Simulation summary

We ran r2SCAN+rVV10 on a t-HfO2 (112) slab in vacuum (P42/nmc, 8 cation layers) (Miller indices referred to a 3.6 × 3.6 × 5.2 Å cell, 3 HF adsorbed per 36 Å² surface cell on each side) (remark: not checked against measurements; it may have no barrier to the lower form; only metastable) and found that its mean cation q_Bader (cation layer 1 from the surface, two-face average) is 2.72 e, its mean cation q_Bader (cation layer 2 from the surface, two-face average) is 2.66 e, its mean cation q_Bader (cation layer 3 from the surface, two-face average) is 2.67 e and its mean cation q_Bader (cation layer 4 from the surface, two-face average) is 2.67 e.
We ran DFT (r2SCAN) on Cu migration by the interstitial mechanism in MoP in P-6m2 and found that its Bader charge on Cu at the saddle point is 0.01 e, its m_Cu at the TS is 0.0 μ_B, its V_rel (saddle point) is 15.3 Å^3, its d_min(Cu-Mo) at the TS is 2.22 angstrom and its d_min(Cu-P) at the TS is 2.45 angstrom.
We ran HSE06 (relaxed in HSE06) on interstitial H in amorphous In-Ga-O with an In/Ga atomic ratio of 2/1 (avg. over sites) (remark: a learned potential made the glass; probably too shallow; leaves out levels buried in the valence band, so may be too shallow) and found that its occupied H single-particle level referenced to the conduction band edge, charge -1 is -1.98 eV.
We ran r2SCAN with semicore states on an O atom (bonded to 4 In at 2.09 to 2.26 Å) in non-crystalline In–Ga–Zn oxide with [In]:[Ga]:[Zn] = 10:1:1 (non-defective cell, melt-quench realization 2) (remark: such values missed their lab check; a learned potential made the glass) and found that its C_Q(¹⁷O) is 1.13 MHz.
We ran PBEsol on r2SCAN+rVV10 geometries on perovskite SrHfO3 with 1 Sc and 1 Nb both substituting for Hf per 8 formula units (zero-stress geometry in P-1, lowest-energy atomic arrangement found, axes chosen so that a_pc ≤ b_pc ≤ c_pc) (remark: not checked against measurements) and found that its mean Born effective charge Z*_aa of Sr is 2.49 e, its mean Sr BEC along b is 2.52 e, its average Born effective charge of Sr along the c axis is 2.53 e, its mean Born effective charge Z*_aa of Hf is 5.73 e, its mean Hf BEC along b is 5.83 e and its average Born effective charge of Hf along the c axis is 5.81 e.
When Mo_Ga in wurtzite GaN in P6_3mc (charge state +1, 2 unpaired electrons) is calculated with DFT (r2SCAN), the Mo–N distance to the 3 nearest N neighbors is 1.98 angstrom, the harmonic molybdenum–nitrogen stretch constant for the 3 closest nitrogen atoms is 12.0 eV/Å², the separation between molybdenum and its 4th closest neighboring nitrogen atom is 2.02 angstrom and the Mo–N stretching force constant for the 4th nearest N atom is 10.3 eV/Å².
We ran transition-state theory on RPBE with PBEsol's prefactor on a lone titanium adatom on Ti(0001) (remark: the same calculation in r2SCAN+rVV10 missed its lab check on barriers; only a scale, as the barrier is under 3 kT) and found that its hopping rate per path in the easiest direction at 100 °C is 9.8e+10 s⁻¹, its hopping rate per path in the easiest direction at 250 °C is 2e+11 s⁻¹ and its hopping rate per path in the easiest direction at 400 °C is 3e+11 s⁻¹.
We ran ωB97X-D3(BJ) on gaseous WBr5 (name: tungsten pentabromide) and found that its W Hirshfeld charge is 0.39 e, its minimum Hirshfeld atomic charge q(Br) is -0.14 e, its highest net charge on an individual bromine atom from Hirshfeld population analysis is 0.01 e, its Hirshfeld spin population on the W atom is 0.78, its lowest Hirshfeld atomic spin density among the Br atoms is -0.01 and its most positive spin population of an individual bromine atom from Hirshfeld analysis is 0.07.
We ran RPBE on interstitial oxygen at an asymmetric 70° grain boundary in hexagonal close-packed ruthenium, boundary planes (10 -6 -4 1)/(8 -6 -2 -9) (MLFF-screened site, rank 56 out of 137 counting from the most stable, areal solute concentration 0.99 atoms/nm²) (remark: not checked against measurements) and found that its segregation energy relative to the most stable bulk Ru site (negative = bound) is -0.92 eV.
When an O atom (neighbours Ga at 1.87 Å (which has 4 O), Zn at 1.94 Å (4 O), Zn at 2.06 Å (4 O), Zn at 2.09 Å (4 O)) in non-crystalline In–Ga–Zn oxide with [In]:[Ga]:[Zn] = 2:1:2 (no defects, quench no. 4, restructured to lower energy, spectral broadening 1 eV, energy calibration based on the experimental peak position of ZnO) is calculated with r2SCAN with a full core hole (remark: not checked against measurements; a learned potential made the glass), the O K-edge absorption intensity at the top of peak 1 of 2 (as a cross section) is 1.29 Mb and the σ_abs at O K-edge peak 2 of 2 is 0.49 Mb.
We ran G0W0 from r2SCAN + r2SCAN relaxation energies on Y_B in zinc-blende BP (remark: less sure for a partly filled d or f shell; not converged with the cell's size; not checked against measurements) and found that its charge-state transition level (0/+1) referenced to the VBM is 0.94 eV.
We ran RPBE//rev-vdW-DF2 on the surface reaction CH2C(CH2)O_ads → CH2C(CH)O_ads + H_ads on single-crystal Pt(111) (remark: not checked against measurements) and found that its ΔE_r (each adsorbed species calculated separately) is 0.17 eV.
When the band of the Si-O stretch of OH bonded to Si (one mode per cell) at the reacting site before the step O-H* + MoO2Cl2 → O-MoO2Cl* + HCl on Si(100)-(2×1) with 0.5 ML OH and 0.5 ML H (one of each on every dimer, OH all on one side of the row) (supercell cross-section 1.2 nm²) is calculated with rev-vdW-DF2 (remark: not checked against measurements), the IR intensity per cell with the field normal to the surface is 54 km/mol.
When the reaction HI* → H* + I* on Al/Co-terminated CoAl(110) is calculated with rev-vdW-DF2 (remark: not checked against measurements), the ΔE_r (each adsorbed species calculated separately) is -2.25 eV.
When F⁻-induced Sc–O bond scission in the Sc2O3 model cluster Sc(OH)2(H2O)-OSc(OH)2(H2O) in water (pathway other than the lowest located, new ligand first coordinates at the metal center, 3 additional waters treated explicitly, 1 molar etchant) is calculated with ωB97M-V/C-PCM//B3LYP-D4 (remark: this method missed its lab check; the metal has fewer neighbors than in many solids, so may react far more easily than its film; the metal may hold too few waters; ωB97M-V's barriers on metals are below measured ones; forms with a further bridge, which can be much lower, were left out), the largest free energy barrier at 25 °C measured from the reactants or any preceding minimum is 55.7 kJ/mol.
We ran r2SCAN+rVV10 on an N atom (bonded to 2 C and Hf, and to Mo of the surface; one of 2 alike) of intact adsorbed HfCp(NMe2)3 on Mo(110) with half a monolayer of O adsorbed at three-fold hollows in a (2×1) pattern (adsorbate coverage of 0.89 per nm²) (remark: at best metastable, as a reacted form is lower) and found that its N-C bond distance is 1.48 angstrom, its N-Hf bond distance is 2.30 angstrom, its N–Mo(surf) bond length is 2.32 angstrom and its height h above the top non-H atom of the adsorbate-free slab is 1.3 angstrom.
When the gas-phase ion-pair formation e⁻ + MeOH → CH2OH⁺ + H⁻ + e⁻ (parent molecule: methanol) is calculated with CCSD(T)//ωB97X-D3(BJ) (remark: not checked against measurements), the thermochemical threshold at 0 K is 10.86 eV.
We ran DFT (r2SCAN) on an O atom (bonded to 2 In, 1 Ga and 1 Zn; 3.16 Å from the defect) at interstitial H (charge +1; as a hydroxyl; nearest metals Zn at 2.4 Å, In at 2.6 Å, Ga at 2.7 Å, In at 3.1 Å and In at 3.1 Å) in non-crystalline In–Ga–Zn oxide with [In]:[Ga]:[Zn] = 3:1:1 (remark: not checked against measurements; a learned potential made the glass; without the cell's charged background, about 0.2 eV higher per unit of positive charge; with the core hole its sign may differ) and found that its initial-state contribution to the O 1s binding energy shift from the average over O atoms in the defect-free film is 0.01 eV and its O 1s binding energy shift without final-state effects, relative to the same atom in the absence of the defect is 0.10 eV.
When As on Ba's site in tetragonal BaTiO3 in P4mm is calculated with DFT (r2SCAN) (remark: the perfect host is probably unstable at 0 K), the nearest-neighbour distance d_NN of As (neighbour: O), charge +3 is 1.77 angstrom, the displacement of As from the lattice site in charge state +3 is 1.37 angstrom, the nearest-neighbour distance d_NN of As (neighbour: O), charge +2 is 1.85 angstrom, the displacement of As from the lattice site in charge state +2 is 1.12 angstrom, the nearest-neighbour distance d_NN of As (neighbour: O), charge +1 is 1.83 angstrom and the displacement of As from the lattice site in charge state +1 is 0.95 angstrom.
When the reaction [C5H7O2]* + Hf(NMe2)4 → NMe2* + [C5H7O2]Hf(NMe2)3* (Hf(NMe2)4 = tetrakis(dimethylamido)hafnium) at a full inhibitor layer of acetylacetone (enol) (bound by Hacac + OH* → C5H7O2* + H2O; 2.8 per nm²) on Cu2O(100) with 5.6 bridging OH per nm² (a model of copper's native oxide) (1.43 nm² cell, gas at 10 Pa) is calculated with transition-state theory on r2SCAN+rVV10 (remark: not checked against measurements; a surface atom is drawn up, over an unknown barrier; from a constrained structure, not a true saddle; in the adsorbed product the ligand only bridges to the surface; the product can fall back, so it assumes a further step that takes 1 s; with estimated vibrations), the log10 of the net turnover frequency in s⁻¹ at 150 °C, neglecting competing reactions is -21.7, the log10 of the net turnover frequency in s⁻¹ at 250 °C, neglecting competing reactions is -19.2 and the log10 of the net turnover frequency in s⁻¹ at 350 °C, neglecting competing reactions is -19.0.
We ran DFT (r2SCAN) on trigonal lanthanum oxide (La2O3) in P-3m1 (A-type structure, in shear on (10-11) along [-12-10], other stresses relaxed) (remark: the indices depend on the axes' setting, which may be turned 180° about c from the usual one) and found that its min. La-O distance at max. stress (neighbors defined at zero strain) is 2.37 angstrom and its maximum La–O bond length at peak stress (bonds as defined in the unstrained crystal) is 3.53 angstrom.
We ran hybrid DFT (HSE06) on H_O in wurtzite BeO (remark: the carriers may be the host's own; the host's gap may be too narrow; this method missed its lab check) and found that its charge-state transition level (-1/+1) referenced to the VBM is 7.07 eV and its charge-state transition level (-1/+1) under the CBM is 2.49 eV.
When a Ga atom (bonded to 4 O; 2.39 Å from the defect) at interstitial H (charge -1; as a hydroxyl; nearest metals Ga at 2.4 Å, Zn at 2.6 Å, In at 2.8 Å, Ga at 3.1 Å and Zn at 3.3 Å) in InGaZnO4 with an amorphous structure is calculated with DFT (r2SCAN) (remark: not checked against measurements; a learned potential made the glass; metals trap two of the electrons, and in HSE06 such forms are almost never as stable as charge +1; includes a lasting rearrangement of the glass; without the cell's charged background, about 0.2 eV higher per unit of positive charge; with the core hole its sign may differ), the initial-state contribution to the Ga 1s binding energy shift from the average over Ga atoms in the defect-free film is 0.04 eV and the Ga 1s binding energy shift without final-state effects, relative to the same atom in the absence of the defect is -0.20 eV.
When the reaction 3 Al(N(CH3)2)3(g) + Sc(N(CH3)2)3(g) → Al3Sc(s) + 12 CH3NCH2(g) + 6 H2(g) is calculated with r2SCAN+rVV10//rev-vdW-DF2 (remark: this method missed its lab check, putting depositions too far uphill), the electronic energy of reaction is 17.23 eV, the reaction Gibbs energy at 200 °C with all gaseous species at partial pressures of 1 bar is 5.35 eV, the reaction Gibbs energy at 300 °C with all gaseous species at partial pressures of 1 bar is 3.30 eV and the reaction Gibbs energy at 400 °C with all gaseous species at partial pressures of 1 bar is 1.24 eV.